The recoil ejection of SiH from the surface of HBr-modified Si(100) (0.8 HBr nm⁻² added to the bare p(2×2) buckled-dimer surface) (8.174 eV of recoil energy imparted along the outward normal to the entire SiH moiety, attached via 3 Si–Si bonds with its Si lying 2.02 Å beneath the topmost atom, 1.18 nm² simulation cell, 0 K, single run) was studied in r2SCAN molecular dynamics, where its rise of the SiH (at 7.47 fs) equals 0.54 Å, its rise of the SiH (at 15.62 fs) equals 1.05 Å, its rise of the SiH (at 26.1 fs) equals 1.56 Å, its rise of the SiH (at 39.28 fs) equals 2.04 Å, its rise of the SiH (at 56.06 fs) equals 2.52 Å and its rise of the SiH (at 76.09 fs) equals 3.00 Å.